Crystal  Functional  Remark  Result
glassy W–Zr–B (51 at.% W, 13 at.% Zr and 36 at.% B)  r²SCAN  a learned potential made the glass  ρKG(300 K) 198 μΩ·cm
amorphous Hf70La23Y7 oxynitride with 43% N  r2SCAN+rVV10  a learned potential made the glass; this method failed its lab check; its conductivities tend to be low  Allen–Feldman thermal conductivity κAF at T = 100 K 0.400 W m⁻¹ K⁻¹; Allen–Feldman thermal conductivity κAF at T = 150 K 0.529 W m⁻¹ K⁻¹; Allen–Feldman thermal conductivity κAF at T = 200 K 0.625 W m⁻¹ K⁻¹; Allen–Feldman thermal conductivity κAF at T = 250 K 0.694 W m⁻¹ K⁻¹; Allen–Feldman thermal conductivity κAF at T = 400 K 0.803 W m⁻¹ K⁻¹; Allen–Feldman thermal conductivity κAF at T = 500 K 0.837 W m⁻¹ K⁻¹